[LAK on r2SCAN geometries] amorphous indium zinc oxide with an atomic In:Zn ratio of 1:5, Zn atom (bonded to 4 O at 1.93 to 2.06 Å), pristine, quenched model 5 (remark: such values missed their lab check; a learned potential made the glass): quadrupole coupling C_Q of ⁶⁷Zn = -19.0 MHz
[LAK on r2SCAN geometries] amorphous mixed oxide of indium, gallium and zinc in the atomic proportions 1:3:6, Zn atom (bonded to 4 O; 2.85 Å from the defect) at interstitial H (charge +1; as a hydroxyl; nearest metals Zn at 2.4 Å, Zn at 2.4 Å, Zn at 2.6 Å, Ga at 2.8 Å and Zn at 2.8 Å) (remark: such values missed their lab check; a learned potential made the glass; includes a lasting rearrangement of the glass; the sign means little, as η is near 1): quadrupole coupling C_Q of ⁶⁷Zn = -30.4 MHz
[r2SCAN with semicore states] amorphous mixed oxide of indium, gallium and zinc in the atomic proportions 2:1:2, Zn atom (bonded to 4 O at 1.94 to 2.09 Å), pristine, quenched model 5 (remark: such values missed their lab check; a learned potential made the glass): quadrupole coupling C_Q of ⁶⁷Zn = 19.6 MHz
[HSE06 on r2SCAN geometries] amorphous mixed oxide of indium, gallium and zinc in the atomic proportions 1:1:4, Zn atom (bonded to 4 O and 1 H; to 4 O without the defect; 2.16 Å from the defect) at interstitial H (charge -1; as H on metal; nearest metals In at 1.8 Å, In at 2.1 Å, Zn at 2.2 Å, Zn at 2.4 Å and Zn at 3.2 Å) (remark: such values missed their lab check; a learned potential made the glass; usually not the lowest form at this charge): quadrupole coupling C_Q of ⁶⁷Zn = 24.2 MHz
[r2SCAN with semicore states] amorphous mixed oxide of indium, gallium and zinc in the atomic proportions 5:1:3, Zn atom (bonded to 4 O at 1.93 to 2.02 Å), pristine, quenched model 5 (remark: such values missed their lab check; a learned potential made the glass; the sign means little, as η is near 1): quadrupole coupling C_Q of ⁶⁷Zn = 23.1 MHz
[LAK on r2SCAN geometries] amorphous mixed oxide of indium, gallium and zinc in the atomic proportions 3:2:1, Zn atom (bonded to 4 O; 2.67 Å from the defect) at interstitial H (charge +1; as a hydroxyl; nearest metals In at 2.3 Å, In at 2.5 Å, In at 2.6 Å, Zn at 2.7 Å and In at 2.8 Å) (remark: such values missed their lab check; a learned potential made the glass): quadrupole coupling C_Q of ⁶⁷Zn = -19.6 MHz
[HSE06 on r2SCAN geometries] amorphous indium zinc oxide with an atomic In:Zn ratio of 1:2, Zn atom (bonded to 4 O; 3.87 Å from the defect) at interstitial H (charge -1; as H on metal; nearest metals Zn at 1.7 Å, Zn at 1.7 Å, Zn at 2.6 Å, Zn at 2.7 Å and Zn at 2.9 Å) (remark: such values missed their lab check; a learned potential made the glass; usually not the lowest form at this charge; includes a lasting rearrangement of the glass): quadrupole coupling C_Q of ⁶⁷Zn = -26.3 MHz
[LAK on r2SCAN geometries] amorphous gallium zinc oxide with an atomic Ga:Zn ratio of 1:5, Zn atom (bonded to 4 O; to 3 O without the defect; 3.90 Å from the defect) at interstitial H (charge -1; as H on metal; nearest metals Zn at 1.6 Å, Zn at 1.7 Å, Zn at 3.1 Å, Zn at 3.5 Å and Ga at 3.5 Å) (remark: such values missed their lab check; a learned potential made the glass; usually not the lowest form at this charge; includes a lasting rearrangement of the glass): quadrupole coupling C_Q of ⁶⁷Zn = 18.8 MHz
[r2SCAN meta-GGA] amorphous gallium zinc oxide with an atomic Ga:Zn ratio of 1:1, Zn atom (bonded to 4 O; 2.53 Å from the defect) (the lower in coupling of 2 such) at an O vacancy holding two H (charge +2; as one H on metal and a hydroxyl; the missing O was bonded to 1 Ga and 2 Zn; nearest metals Ga at 1.7 Å, Zn at 2.1 Å, Zn at 2.1 Å, Zn at 2.9 Å and Zn at 3.8 Å) (remark: such values missed their lab check; a learned potential made the glass): quadrupole coupling C_Q of ⁶⁷Zn = -29.1 MHz, field-gradient asymmetry η = 0.43
[r2SCAN meta-GGA] amorphous indium zinc oxide with an atomic In:Zn ratio of 1:3, Zn atom (bonded to 4 O; 2.87 Å from the defect) at two interstitial H from a split H2 (charge 0; as one H on metal and a hydroxyl; the metals nearest to either H are Zn at 1.6 Å, Zn at 1.7 Å, Zn at 2.5 Å, Zn at 2.5 Å and In at 2.7 Å) (remark: such values missed their lab check; a learned potential made the glass; includes a lasting rearrangement of the glass): quadrupole coupling C_Q of ⁶⁷Zn = 23.1 MHz, field-gradient asymmetry η = 0.31
[LAK on r2SCAN geometries] amorphous In-Zn oxide (In:Zn = 2:1), Zn atom (bonded to 4 O; 3.97 Å from the defect) at interstitial H (charge +1; as a hydroxyl; nearest metals Zn at 2.5 Å, In at 2.6 Å, In at 2.6 Å, Zn at 2.7 Å and In at 2.8 Å) (remark: such values missed their lab check; a learned potential made the glass): quadrupole coupling C_Q of ⁶⁷Zn = 18.6 MHz
[HSE06 on r2SCAN geometries] amorphous gallium zinc oxide with an atomic Ga:Zn ratio of 1:2, Zn atom (bonded to 4 O; 2.52 Å from the defect) at interstitial H (charge +1; as a hydroxyl; nearest metals Zn at 2.3 Å, Zn at 2.5 Å, Ga at 2.6 Å, Zn at 2.8 Å and Ga at 2.9 Å) (remark: such values missed their lab check; a learned potential made the glass; includes a lasting rearrangement of the glass): quadrupole coupling C_Q of ⁶⁷Zn = -12.7 MHz
[LAK on r2SCAN geometries] amorphous mixed oxide of indium, gallium and zinc in the atomic proportions 2:1:3, Zn atom (bonded to 4 O at 1.97 to 2.02 Å), pristine, quenched model 5 (remark: such values missed their lab check; a learned potential made the glass; the sign means little, as η is near 1): quadrupole coupling C_Q of ⁶⁷Zn = 12.1 MHz
[r2SCAN meta-GGA] amorphous gallium zinc oxide with an atomic Ga:Zn ratio of 2:1, Zn atom (bonded to 3 O; to 4 O without the defect; 2.38 Å from the defect) at an O vacancy (charge 0; the missing O was bonded to 2 Ga and 1 Zn; nearest metals Ga at 1.5 Å, Ga at 1.6 Å, Zn at 2.4 Å, Zn at 3.1 Å and Ga at 3.2 Å) (remark: such values missed their lab check; a learned potential made the glass): quadrupole coupling C_Q of ⁶⁷Zn = 56.1 MHz, field-gradient asymmetry η = 0.21
[LAK on r2SCAN geometries] amorphous mixed oxide of indium, gallium and zinc in the atomic proportions 5:1:6, Zn atom (bonded to 4 O; 3.81 Å from the defect) at interstitial H (charge -1; as H on metal; nearest metals Zn at 1.6 Å, Zn at 1.7 Å, In at 3.1 Å, In at 3.4 Å and Zn at 3.4 Å) (remark: such values missed their lab check; a learned potential made the glass; usually not the lowest form at this charge; includes a lasting rearrangement of the glass): quadrupole coupling C_Q of ⁶⁷Zn = -27.5 MHz
[LAK on r2SCAN geometries] amorphous mixed oxide of indium, gallium and zinc in the atomic proportions 2:3:1, Zn atom (bonded to 5 O at 1.92 to 2.17 Å), pristine, quenched model 5 (remark: such values missed their lab check; a learned potential made the glass): quadrupole coupling C_Q of ⁶⁷Zn = -10.8 MHz